[r2SCAN+rVV10] α-cristobalite SiO2(101) with 4.9 F per nm², etch step (*O)SiF3 + HF(g) + HF(g) → *OH + HF(g) + SiF4(g) (HF breaking the last Si-O back bond, with a second HF as the proton's relay; once the site has reacted with 2 HF), 1.63 nm² cell (remark: charges from the smooth valence density): Bader charge Q_B (reacting Si, TS) = 3.29 e, Bader charge Q_B (reacting O, TS) = -1.55 e